According to PBEsol, BiO6ScSr2 in #225 has a ΔEf of -2.4 eV per atom.
At the rev-vdW-DF2 level, SSe5Ti2V in #156 (on the lattice of Hf2VSSe5) shows an electronic density of states near the Fermi level (within about 0.2 eV) of 0.486 states/eV per atom, a spin polarization near EF of 50.82 % and a largest local spin magnetic moment μ_spin of 1.259 μ_B.
At the r²SCAN level, As2BaCu4 in #166 (-0.8% biaxial strain in the (0001) plane) shows an ε⊥ (normal to the (0001) plane) of 0.500 %.
According to r2SCAN+D3(BJ), C6H4BrN3 in #43 has a hole effective mass (harmonic mean over directions) of 3.018 m0.
At the r²SCAN level, Al2Ga3N3P2 in #8 shows a hole effective mass (harmonic mean over directions) of 0.414 m0.
According to r²SCAN, Ca2Rh3Zn in #166 (+1% uniaxial strain along [0001]) has an a of 5.426 Å, a c lattice constant of 12.56 Å, a calculated density of 7.064 g/cm^3, an average distance from each atom to its closest neighbor of 2.761 Å, a shortest Zn–neighbor distance in the first coordination shell of 2.615 Å and a d_max from Zn to its first coordination shell of 2.615 Å.
According to PBEsol, AuInSTe in #160 (remark: without LO-TO splitting) has a maximum zone-center phonon frequency (no LO-TO splitting) of 200 cm^-1.
According to SevenNet-0 (machine-learned potential), MgTaPt6 in P4/mmm has a bulk modulus of 191 GPa.
According to PET-OMAD-S (machine-learned potential), Ca8Mg5Zn in Cmmm (at 2 GPa) has a mean atomic volume of 29 A^3/atom.
According to r²SCAN, FeSc4 in #87 (+3% uniaxial strain along [001], other dimensions held) has a theoretical energy band gap of 0.0 eV.
According to HSE06, AlCrO6Y2 in #123 (remark: not the ground state) has a G_VRH of 132.3 GPa, a polycrystalline Young's modulus (Hill) of 329.9 GPa, an elastic tensor component C11 of 390.9 GPa, an elastic tensor component C12 of 157.6 GPa, an elastic tensor component C13 of 104.3 GPa and an elastic tensor component C33 of 443.1 GPa.
At the HSE06 level, aluminum telluride (Al2Te3) in #44 (on the lattice of Ga2Te3) shows a theoretical energy band gap of 1.7 eV. Experiment gives unstrained Al2Te3 (hexagonal, P63mc) a band gap of 2.3 eV.
At the r2SCAN+D3(BJ) level, HfSeTe in #5 shows a theoretical energy band gap of 0.0 eV.
At the EV93 level, F5ScSn in #71 shows a theoretical energy band gap of 3.3 eV.
At the TASK level, CoPd3Y2 in #166 shows an electronic density of states near the Fermi level (within about 0.2 eV) of 0.515 states/eV per atom, a spin polarization near EF of -37.04 % and a largest local spin magnetic moment μ_spin of 1.886 μ_B.
At the r²SCAN level, rock-salt MgS in Fm-3m shows a ΔEf of -1.7 eV per atom. Experimentally, MgS (Fm-3m) has a formation enthalpy of -346 kJ/mol (298.15 K).